{"formula": "tetragonal barium platinum arsenide BaPt2As2", "sg": "I4/mmm", "case": "neutral interstitial hydrogen atom (H(i)), periodic cell with 25 atoms", "xc": "DFT-PBEsol", "density of states N(E) averaged over approximately E_F ± 0.4 eV [states/eV per atom]": 0.445}